First-principles data

Q: What does RPBE give for diffusion of the pair of substitutional Cl and a vacancy on Si sites along the coincidence interface of Si-terminated CoSi2(111) with β-Si3N4(0001) (near-coincidence 4:1 cell, rotated through 0°, Si₃N₄ layer under -1.2% and -1.2% in-plane strain) (remark: the same calculation in r2SCAN missed its lab check; an idealized interface; depends on the coverage, as the cell is narrow)?
A: The energy change on moving the defect from bulk CoSi₂ to the boundary (negative if energetically favourable) is -1.47 eV.